At the HSE level, an aluminum-site vacancy (V_Al) in AlN (charge -2, spin 1/2, about Cs symmetry, nucleus: Al with 4 N at 1.86 to 1.90 Å, 1.88 Å from the atom with the most spin) (remark: the isotropic part lacks core polarization) shows a ²⁷Al principal hyperfine constant Aii (smallest in magnitude) of -23.4 MHz, an intermediate-magnitude principal value of the ²⁷Al hyperfine tensor of -26.9 MHz and a largest-magnitude principal value of the ²⁷Al hyperfine tensor of -27.3 MHz.
According to HSE, N on O's site next to N on O's site in α-Al2O3 (R-3c) (charge -1, spin 1/2, about C1 symmetry, nucleus: Al with 5 O at 1.87 to 1.98 Å and 1 N at 1.99 Å, 4.58 Å from the atom with the most spin) (remark: the isotropic part lacks core polarization) has a ²⁷Al principal hyperfine constant Aii (smallest in magnitude) of 43.2 MHz, an intermediate-magnitude principal value of the ²⁷Al hyperfine tensor of 43.3 MHz and a largest-magnitude principal value of the ²⁷Al hyperfine tensor of 60.4 MHz.